Calculated properties

PBE run on rhombohedral Fe2Ni3 (R-3m), neutral iron-site vacancy, 35-site supercell finished: N(E) within ~0.4 eV of EF = 1.245 states/eV per atom, spin polarization around the Fermi energy = -52.65 %, net magnetic moment of the simulation cell (spin only) = 46.63 μB, maximum spin magnetic moment on a single atom = 2.627 μB
optB88-vdW run on trigonal C3NbTa2 (P-3m1), neutral niobium-site vacancy, 24-site supercell finished: N(E) within ~0.4 eV of EF = 0.281 states/eV per atom
r2SCAN run on MgHf (R-3m) finished: N(E) within ~0.4 eV of EF = 0.700 states/eV per atom
r2SCAN run on cubic Co3Fe4Ni (Im-3m), neutral nickel-site vacancy, 32-site supercell finished: N(E) within ~0.4 eV of EF = 0.545 states/eV per atom, spin polarization around the Fermi energy = -51.72 %, net magnetic moment of the simulation cell (spin only) = 72.41 μB, maximum spin magnetic moment on a single atom = 3.130 μB
PBEsol run on tetragonal Al9Nb3Ti4 (P4/mmm) finished: N(E) within ~0.4 eV of EF = 0.636 states/eV per atom
PBEsol run on orthorhombic CGe3Pb3Sn (Amm2) finished: N(E) within ~0.4 eV of EF = 0.287 states/eV per atom
rSCAN run on tetragonal AlAsTe2Zr2 (P-4m2), lead replacing aluminum, 1 of 4 replaced finished: N(E) within ~0.4 eV of EF = 0.265 states/eV per atom
LDA run on antifluorite AsRh2, antimony replacing arsenic, Sb doping level: 25% finished: N(E) within ~0.4 eV of EF = 0.403 states/eV per atom
optB88-vdW run on antiperovskite CInSc3 finished: N(E) within ~0.4 eV of EF = 0.308 states/eV per atom
PBEsol run on monoclinic CGe5Si6 (Cm) finished: N(E) within ~0.4 eV of EF = 0.099 states/eV per atom
LDA run on trigonal NbS2Se2W (P3m1), chlorine replacing selenium (next to 3 Nb), Cl doping level: 12.5% finished: N(E) within ~0.4 eV of EF = 0.295 states/eV per atom
PBE run on MoSiC2 (P-4m2), under +1% of biaxial strain in the (001) plane (on the ordered crystal's own axes) finished: N(E) within ~0.4 eV of EF = 0.661 states/eV per atom
PBEsol run on δ′-NbN (P63/mmc), neutral N interstitial, 36-atom cell finished: N(E) within ~0.4 eV of EF = 0.206 states/eV per atom
PBE run on orthorhombic Al2Ba3Si2 (Immm), neutral silicon-site vacancy, 35-site supercell finished: N(E) within ~0.4 eV of EF = 0.601 states/eV per atom
r2SCAN run on monoclinic C3Hf4N3Ti2 (C2/m) finished: N(E) within ~0.4 eV of EF = 0.250 states/eV per atom
r2SCAN run on hexagonal HfN2W (P-6m2), oxygen replacing nitrogen, 1 of 18 replaced finished: N(E) within ~0.4 eV of EF = 0.363 states/eV per atom